Task: estimate the r2SCAN+rVV10 result for La₂Cu₂Al [No. 127].
Answer: shear modulus of elasticity 19 GPa and modulus of elasticity 53 GPa

Q: What does r2SCAN meta-GGA give for Ta₂VC₃ [No. 12]?
A: The shear modulus of elasticity is 220 GPa and the modulus of elasticity is 528 GPa.